Simulation summary

ordered Ga0.5Al0.5N (Pmn21), at 2 GPa by HSE06@PBE → calculated E_g^dir 4.369 eV
CuC5N3H4S (P21), +1% biaxial strain in the (001) plane by r2SCAN+D3(BJ) → calculated E_g^dir 1.450 eV